First-principles data

DFT (r2SCAN) gives an O atom (neighbours Ga at 1.81 Å (which has 4 O), Ga at 1.83 Å (4 O); 2.63 Å from the defect) at an O vacancy holding one H (charge +1; as H on metal; the missing O was bonded to 1 In, 2 Ga and 1 Zn; nearest metals Ga at 1.7 Å, In at 2.5 Å, Ga at 2.6 Å, Zn at 2.7 Å and Ga at 3.4 Å) in low-density amorphous InGaZnO$_{4}$ (5.53 g/cm³) (remark: such values missed their lab check; a learned potential made the glass; the sign means little, as η is near 1) a ¹⁷O quadrupole coupling C_Q (eQV_zz/h) of 5.11 MHz and a η$_{Q}$ of 0.98.